Calculated properties

According to Boltzmann equation in r2SCAN+U, CdNi2O4 in I41/amd (remark: without scattering by spins) has a ratio of the best direction's lattice thermal conductivity to the worst's at 300 K by the Boltzmann equation in r2SCAN+U of 1.38, a lattice thermal conductivity in its worst direction at 300 K by the Boltzmann equation in r2SCAN+U of 6.96 W/(m K) and a mean lattice thermal conductivity in r2SCAN+U at 300 K of 8.73 W/(m K).
According to Boltzmann equation in r2SCAN+U, GeVO4 in No. 109 (remark: without scattering by spins) has a ratio of the best direction's lattice thermal conductivity to the worst's at 300 K by the Boltzmann equation in r2SCAN+U of 1.28, a lattice thermal conductivity in its worst direction at 300 K by the Boltzmann equation in r2SCAN+U of 17.19 W/(m K) and a mean lattice thermal conductivity in r2SCAN+U at 300 K of 18.82 W/(m K).
At the Boltzmann equation in r2SCAN+U level, BiNiO4 in I41md (remark: without scattering by spins) shows a ratio of the best direction's lattice thermal conductivity to the worst's at 300 K by the Boltzmann equation in r2SCAN+U of 1.56, a lattice thermal conductivity in its worst direction at 300 K by the Boltzmann equation in r2SCAN+U of 6.53 W/(m K) and a mean lattice thermal conductivity in r2SCAN+U at 300 K of 7.70 W/(m K).
At the Boltzmann equation in r2SCAN+U level, CuNa2F4 in No. 14 (remark: without scattering by spins) shows a ratio of the best direction's lattice thermal conductivity to the worst's at 300 K by the Boltzmann equation in r2SCAN+U of 1.75, a lattice thermal conductivity in its worst direction at 300 K by the Boltzmann equation in r2SCAN+U of 1.76 W/(m K) and a mean lattice thermal conductivity in r2SCAN+U at 300 K of 2.32 W/(m K).
According to Boltzmann equation in r2SCAN+U, TiMnO3-II (remark: without scattering by spins) has a ratio of the best direction's lattice thermal conductivity to the worst's at 300 K by the Boltzmann equation in r2SCAN+U of 1.02, a lattice thermal conductivity in its worst direction at 300 K by the Boltzmann equation in r2SCAN+U of 7.40 W/(m K) and a mean lattice thermal conductivity in r2SCAN+U at 300 K of 7.50 W/(m K).
According to Boltzmann equation in r2SCAN+U, V4MgCu3O14 in No. 1 (remark: without scattering by spins) has a ratio of the best direction's lattice thermal conductivity to the worst's at 300 K by the Boltzmann equation in r2SCAN+U of 1.97, a lattice thermal conductivity in its worst direction at 300 K by the Boltzmann equation in r2SCAN+U of 0.98 W/(m K) and a mean lattice thermal conductivity in r2SCAN+U at 300 K of 1.58 W/(m K).
According to Boltzmann equation in r2SCAN+U, Cr2Cu5O10 in No. 2 (remark: without scattering by spins) has a ratio of the best direction's lattice thermal conductivity to the worst's at 300 K by the Boltzmann equation in r2SCAN+U of 1.90, a lattice thermal conductivity in its worst direction at 300 K by the Boltzmann equation in r2SCAN+U of 2.11 W/(m K) and a mean lattice thermal conductivity at 300 K by the Boltzmann equation in r2SCAN+U of 2.79 W/(m K).
At the Boltzmann equation in r2SCAN+U level, Cr2SiO4 in No. 70 (remark: without scattering by spins) shows a ratio of the best direction's lattice thermal conductivity to the worst's at 300 K by the Boltzmann equation in r2SCAN+U of 3.11, a lattice thermal conductivity in its worst direction at 300 K by the Boltzmann equation in r2SCAN+U of 6.75 W/(m K) and a mean lattice thermal conductivity in r2SCAN+U at 300 K of 14.07 W/(m K).